First-principles data

rhombohedral Ni3O6Se (space group R3) by SevenNet-0 (machine-learned potential) (remark: not the ground state) => second-order elastic constant C44 66.93 GPa, VRH Poisson's ratio 0.304, longitudinal acoustic velocity (polycrystalline average) 6.524 km s⁻¹, polycrystalline transverse sound velocity 3.461 km s⁻¹, θD from elastic constants 532.1 K